Simulation summary

When K$_2$PbTe$_6$Th$_2$ (C2/m) is calculated with r2SCAN+rVV10, the theoretical band gap is 2.12 eV.
When As$_2$BaF$_8$ (C2/m) is calculated with r2SCAN+rVV10, the hole mass (at 11° from a) is 3.0 m_e, the hole mass (along b) is 4.1 m_e and the hole mass (at 11° from the normal to the ab plane) is 6.5 m_e.
When As$_4$Pd$_4$Sr$_3$ (Pmmm) is calculated with r2SCAN, the electrons per atom (filled shells, Pd 4d) is 9.4, the band centre from the Fermi level (filled shells, Pd 4d) is -3.01 eV, the electrons per atom (filled shells, As 4s) is 1.7, the band centre from the Fermi level (filled shells, As 4s) is -11.27 eV, the electrons per atom (filled shells, As 4p) is 4.0 and the band centre from the Fermi level (filled shells, As 4p) is -3.21 eV.
When Ba$_2$CrS$_6$U (C2/m) is calculated with r2SCAN shifted to the HSE06 gap, the theoretical onset above band gap is 0.37 eV, the onset of direct absorption at 10 per μm is 2.28 eV, the direct absorption at 589 nm is 3.3 per μm and the efficiency of an ideal solar cell 0.5 μm thick by direct absorption is 17.8 %.
When LaMn$_2$O$_{12}$Sr$_3$W$_2$ (P2$_1$) is calculated with r2SCAN+U, the largest spin moment within a sphere is 4.16 μB, the mean spin splitting in the top 1 eV of filled states is 0.020 eV, the mean spin splitting in the bottom 1 eV of empty states is 0.010 eV and the best other order less best altermagnet is 0.5 meV per magnetic atom.
When MnNi$_3$ (R$\bar{3}$m) is calculated with r2SCAN, the mean Bader basin volume (Mn) is 10.1 Å³ and the mean Bader basin volume (Ni) is 11.5 Å³.
When Ac$_5$Nb$_2$O$_{12}$ (C2/m) is calculated with r2SCAN, the mean Bader basin volume (Ac) is 22.5 Å³, the mean Bader basin volume (Nb) is 9.9 Å³ and the mean Bader basin volume (O) is 15.9 Å³.
We ran r2SCAN on CaPtZn (P6$_3$/mmc) and found that its absorption of a small sphere in water (400 to 700 nm) is 19 μm²/μm³ and its absorption of a small sphere in water (700 to 1350 nm) is 11 μm²/μm³.
We ran r2SCAN+rVV10 on Rb2TcBr4F2 (C2/m) and found that its distance to the next valence band of its spin is 0.03 eV.
We ran HSE06 on MgRb$_2$SnTe$_4$ (I$\bar{4}$2m) and found that its theoretical band gap is 1.76 eV.
We ran r2SCAN on U3Pt3Sn4 (I-43d) and found that its sizes of spin moments (with spin-orbit coupling, U) is 2.08 μB.
When CsTl (Fddd) is calculated with r2SCAN shifted to the HSE06 gap, the refractive index at 589 nm (along a) is 2.94, the refractive index at 589 nm (along b) is 2.47 and the refractive index at 589 nm (along c) is 2.65.
We ran r2SCAN on Al$_2$Ga$_2$MgSr (P$\bar{3}$m1) and found that its states at the Fermi level is 0.45 per eV per atom.
We ran r2SCAN+rVV10 shifted to the HSE06 gap on AgCeRbSe$_3$ (Cmcm) and found that its theoretical onset above band gap is 0.30 eV, its onset of direct absorption at 10 per μm is 2.09 eV, its direct absorption at 589 nm is 12 per μm and its efficiency of an ideal solar cell 0.5 μm thick by direct absorption is 20.7 %.
We ran r2SCAN on AgAl$_2$Ta (P4/mmm) and found that its nearest neighbours (Ag–Al) is 2.80 Å and its nearest neighbours (Ta–Al) is 2.80 Å.
We ran r2SCAN on lanthanum(III) phosphate (I4$_1$/amd) and found that its energy above hull is 42 meV/atom, its cohesive energy is 6.37 eV/atom and its density is 4.69 g/cm³. In experiments on LaPO4 (monazite, P21/c), the density is 5.08 g/cm³ (calculated from cell).
When Au$_2$Pd$_6$Sc (P4$_2$/mnm) is calculated with r2SCAN, the wavelength (dip in reflectance) is 430 nm and the reflectance (dip in reflectance) is 50 %.
When SrCa2SbN (P4/mmm) is calculated with r2SCAN shifted to the HSE06 gap, the theoretical onset above band gap is 0.08 eV, the onset of direct absorption at 10 per μm is 2.40 eV, the direct absorption at 589 nm is 4.7 per μm and the efficiency of an ideal solar cell 0.5 μm thick by direct absorption is 28.3 %.
When CaN$_3$Ru (P2/m) is calculated with r2SCAN, the unscreened plasma energy of free electrons is 2.64 eV, the least unscreened plasma energy over polarisations is 1.98 eV, the lowest plasmon is 8.42 eV, the plasmonic quality −ε1/ε2 at 633 nm is 0.18, the sunlight absorbed by an opaque piece is 44 % and the daylight through a 10 nm film is 27 %.
We ran r2SCAN+rVV10 shifted to the HSE06 gap on Cu2CrS4 (P-42m) and found that its refractive index at 589 nm (across c) is 4.27 and its refractive index at 589 nm (along c) is 3.13.
When the 121Sb Mössbauer spectrum of ClEuO$_4$Sb$_2$ (P4/mmm) is calculated with r2SCAN, the isomer shift against InSb (Sb) is -6.65 mm/s, the quadrupole coupling (Sb) is 7.65 mm/s, the field gradient Vzz (Sb) is -17.5 ×10²¹ V/m² and the field gradient's asymmetry (Sb) is 0.00.
When Ca$_3$Hg$_2$ (P4/mbm) is calculated with r2SCAN, the electrons per atom (filled shells, Hg 5d) is 10 and the band centre from the Fermi level (filled shells, Hg 5d) is -7.69 eV.
When Na$_2$Po$_2$Zn (Ibam) is calculated with r2SCAN+rVV10, the hole mass (along b) is 0.77 m_e, the hole mass (along a) is 0.90 m_e and the hole mass (along c) is 0.91 m_e.
When AgPdSe$_4$ (P2/c) is calculated with r2SCAN, the mean Bader charge (Ag) is 0.38 e, the mean Bader charge (Pd) is 0.22 e and the mean Bader charge (Se) is -0.15 e.